Simulation summary

Within DFT-PBEsol, orthorhombic Al<sub>2</sub>GaLaPd in #44 is found to have a density of states within about 0.2 eV of the Fermi level of 0.476 states/eV per atom, a shear modulus (Hill average) of 41.81 GPa, a Young's modulus (Hill average) of 108.9 GPa, a Poisson's ratio (Hill average) of 0.302, a longitudinal speed of sound in a polycrystal of 4.885 km/s and a transverse speed of sound in a polycrystal of 2.602 km/s.
Within r2SCAN+SOC, tetragonal Ag<sub>4</sub>BaPd<sub>2</sub>(100) in #139 (3.5 Å film) is found to have a density of states within about 0.2 eV of the Fermi level of 0.704 states/eV per atom.
tetragonal Ag<sub>2</sub>RuSc<sub>3</sub>(110) in #123 (6.9 Å film) was studied in hybrid DFT (HSE06), where its density of states within about 0.2 eV of the Fermi level equals 0.626 states/eV per atom.
rhombohedral PdRh<sub>2</sub>Ru(11-20) in #166 (4.0 Å film) was studied in r2SCAN+SOC, where its density of states within about 0.2 eV of the Fermi level equals 1.715 states/eV per atom.